[the study of adsorption in the RPA (on RPBE's orbitals and structures)] Ga2Ti4N3 in R-3m, (0001) surface, sites: 2: ΔE_RPA(top − best non-top site) for CO = -0.01 eV
[the study of adsorption in the RPA (on RPBE's orbitals and structures)] (1 1 1)-oriented tetragonal Pt2CuIn surface in P4/mmm, tetragonal, sites: 2: ΔE_RPA(top − best non-top site) for CO = -0.08 eV
[the study of adsorption in the RPA (on RPBE's orbitals and structures)] (0001)-oriented trigonal Ta4Au2C3 surface in P-3m1, trigonal, sites: 2: ΔE_RPA(top − best non-top site) for CO = -0.36 eV
[the study of adsorption in the RPA (on RPBE's orbitals and structures)] (11-20)-oriented trigonal Ni2Zn2Ge surface in P-3m1, trigonal: ΔE_RPA(top − best non-top site) for CO = 0.00 eV
[the study of adsorption in the RPA (on RPBE's orbitals and structures)] Rh5In3 in Cmmm, (001) surface: ΔE_RPA(top − best non-top site) for CO = -0.03 eV
[the study of adsorption in the RPA (on RPBE's orbitals and structures)] (10-14)-oriented rhombohedral CaTaN2 surface in R-3m, rhombohedral, sites: 2: ΔE_RPA(top − best non-top site) for CO = 0.28 eV
[the study of adsorption in the RPA (on RPBE's orbitals and structures)] (0001)-oriented trigonal niobium hemicarbide surface in P-3m1, trigonal, sites: 2: ΔE_RPA(top − best non-top site) for CO = 0.76 eV
[the study of adsorption in the RPA (on RPBE's orbitals and structures)] (1 0 1)-oriented orthorhombic Hf3BN2 surface in Immm, orthorhombic, sites: 2: ΔE_RPA(top − best non-top site) for CO = 0.14 eV
[the study of adsorption in the RPA (on RPBE's orbitals and structures)] TaNiPd4Au4 in Cmmm, (010) surface, sites: 2: ΔE_RPA(top − best non-top site) for CO = -0.27 eV
[the study of adsorption in the RPA (on RPBE's orbitals and structures)] Ba2PdGeSi2 in Pmm2, (111) surface: ΔE_RPA(top − best non-top site) for CO = 0.04 eV
[the study of adsorption in the RPA (on RPBE's orbitals and structures)] PtGaSi in F-43m, (111) surface, sites: 2: ΔE_RPA(top − best non-top site) for CO = -0.14 eV
[the study of adsorption in the RPA (on RPBE's orbitals and structures)] (1 1 1)-oriented tetragonal ordered Hf0.5Ti0.5Fe surface in P4/mmm, tetragonal, sites: 2: ΔE_RPA(top − best non-top site) for CO = 0.39 eV
[the study of adsorption in the RPA (on RPBE's orbitals and structures)] (0001)-oriented rhombohedral Ni3Al2Si3 surface in R3m, rhombohedral: ΔE_RPA(top − best non-top site) for CO = -0.16 eV
[the study of adsorption in the RPA (on RPBE's orbitals and structures)] (0 0 1)-oriented orthorhombic Y4Ni3Ge surface in Pmm2, orthorhombic: ΔE_RPA(top − best non-top site) for CO = 0.29 eV
[the study of adsorption in the RPA (on RPBE's orbitals and structures)] (1 1 1)-oriented fluorite-type nickel disilicide surface: ΔE_RPA(top − best non-top site) for CO = -0.14 eV
[the study of adsorption in the RPA (on RPBE's orbitals and structures)] (0001)-oriented trigonal Ta2Au2C surface in P-3m1, trigonal, sites: 2: ΔE_RPA(top − best non-top site) for CO = -0.38 eV